First-principles data

formula, space group, system, functional, remark, result, observed
NbW4S8Se2, Cm, -, HSE06, -, electronic density of states near the Fermi level (within about 0.4 eV) 0.188 states/eV per atom, -
Mo5Nb, No. 12, "W_Nb, 1 in 6", TM, -, electronic density of states near the Fermi level (within about 0.4 eV) 0.567 states/eV per atom, -
Co3Ge2, No. 12, -, r²SCAN, -, electronic density of states near the Fermi level (within about 0.4 eV) 0.489 states/eV per atom, -
Pd9TaSb2, No. 123, "Ta_Sb⁰, 24-atom cell", r2SCAN-L, -, electronic density of states near the Fermi level (within about 0.4 eV) 0.550 states/eV per atom, -
Al5Ge, Cmmm, "neutral Ge-on-Al antisite (site 3 of 3), 36-atom cell", HSE06, -, electronic density of states near the Fermi level (within about 0.4 eV) 0.353 states/eV per atom, -
Ag2Au6Ge, No. 65, "Au_Ag⁰, 27-atom cell", HSE06, "doubtful: the cells may differ in a second way, such as a distortion that only some of them made, so their differences needn't come from the stated change", electronic density of states near the Fermi level (within about 0.4 eV) 0.248 states/eV per atom, -
Y8SbTe4Se3, No. 166, "V_Se⁰, 32-atom cell", HSE06, -, electronic density of states near the Fermi level (within about 0.4 eV) 0.438 states/eV per atom, -
ThSi2-type YSi2, I41/amd, "Cd substituting for Si, 1 in 20", vdW-DF3-opt1, -, electronic density of states near the Fermi level (within about 0.4 eV) 0.420 states/eV per atom, -
Ni4PdPtFe6, No. 99, -, HSE06, -, electronic density of states near the Fermi level (within about 0.4 eV) 0.391 states/eV per atom; spin polarization near EF -44.33 %; maximum atom-resolved spin moment 3.432 μB, -
CuCoNiS4, Imma, -, TM, -, electronic density of states near the Fermi level (within about 0.4 eV) 0.400 states/eV per atom, -
ordered Hf1.5Zr0.5BiP, No. 156, "Sb_Bi (next to 6 Hf), 25% Sb", PBEsol, -, electronic density of states near the Fermi level (within about 0.4 eV) 0.325 states/eV per atom, -
InNiY, No. 157, "Hf_Y, 1 in 9", mBEEF, -, electronic density of states near the Fermi level (within about 0.4 eV) 0.659 states/eV per atom, -
Heusler AlRu2Nb, -, "Sn_Al, 1 in 8", rVV10, -, electronic density of states near the Fermi level (within about 0.4 eV) 0.298 states/eV per atom, -
Mo4Ni3, Cmmm, "Pb substituting for Mo (15-fold site), 1 in 16", PBEsol, -, electronic density of states near the Fermi level (within about 0.4 eV) 1.116 states/eV per atom, -
hexagonal GaMn3, -, -, r2SCAN+rVV10, not the ground state, electronic density of states near the Fermi level (within about 0.4 eV) 0.745 states/eV per atom; spin polarization near EF -50.48 %; maximum atom-resolved spin moment 3.613 μB, "ordered moment 2.4 μB (D0_19, for Mn)"
Al2NiY, No. 63, -, r²SCAN, -, electronic density of states near the Fermi level (within about 0.4 eV) 0.415 states/eV per atom; G_Hill 63.74 GPa; E_VRH 156.8 GPa; Poisson's ratio (Hill) 0.230; polycrystalline P-wave velocity 6.204 km s⁻¹; polycrystalline transverse sound velocity 3.675 km s⁻¹, -
NiPt3La2Si4, No. 21, "Ge_Si (site 2 of 3), 1 in 12", HSE06, -, electronic density of states near the Fermi level (within about 0.4 eV) 0.392 states/eV per atom, -
Zr4CN3, No. 123, "Ge_C, 1 in 4", HSE06, -, electronic density of states near the Fermi level (within about 0.4 eV) 0.258 states/eV per atom, -
GaAl2PN2, No. 5, -, rMS-RPBEl, -, electronic density of states near the Fermi level (within about 0.4 eV) 0.106 states/eV per atom, -
Pt2Sn3, P63/mmc, -, vdW-DF-cx, -, electronic density of states near the Fermi level (within about 0.4 eV) 0.347 states/eV per atom, -
Sn5Au2Sr5, No. 12, -, SOGGA11, -, electronic density of states near the Fermi level (within about 0.4 eV) 0.524 states/eV per atom, -
MoSc7N8, No. 69, close pair, r²SCAN, -, electronic density of states near the Fermi level (within about 0.4 eV) 0.115 states/eV per atom, -
Ga9Cu2Y3, No. 12, "Ge_Ga (6-fold site), 1 in 18", HSE06, -, electronic density of states near the Fermi level (within about 0.4 eV) 0.265 states/eV per atom, -
TiZr2Mg2, No. 139, "V_Mg⁰, 65-atom cell", r2SCAN+SOC, -, electronic density of states near the Fermi level (within about 0.4 eV) 0.721 states/eV per atom, -
Sc4MgC2S, No. 187, "V_Sc⁰ (6-fold site), 32-atom cell", r2SCAN+rVV10, -, electronic density of states near the Fermi level (within about 0.4 eV) 0.335 states/eV per atom, -
SnInPt2Ba, No. 2, "Sn_In⁰, 30-atom cell", rMS-RPBEl, -, electronic density of states near the Fermi level (within about 0.4 eV) 0.527 states/eV per atom, -
ordered WSnS3.5Se0.5, No. 8, "Sn_W⁰, 36-atom cell", r²SCAN, -, electronic density of states near the Fermi level (within about 0.4 eV) 0.244 states/eV per atom, -
PdTa2, No. 129, -, r2SCAN+SOC, -, electronic density of states near the Fermi level (within about 0.4 eV) 0.767 states/eV per atom, -
CuMgBa, No. 129, "V_Cu⁰, 24-atom cell", r²SCAN, -, electronic density of states near the Fermi level (within about 0.4 eV) 0.739 states/eV per atom, -
GaPdY2, No. 225, -, PBEsol, -, electronic density of states near the Fermi level (within about 0.4 eV) 0.675 states/eV per atom, -
Mo5Nb7, No. 65, "V_Mo⁰ (next to 4 Mo and 4 Nb), 24-atom cell", r2SCAN+rVV10, -, electronic density of states near the Fermi level (within about 0.4 eV) 0.910 states/eV per atom, -
V3Ti5C2N2, No. 8, "Si_C (next to 3 Ti and 3 V), 1 in 4", r2SCAN+D3(BJ), -, electronic density of states near the Fermi level (within about 0.4 eV) 0.643 states/eV per atom, -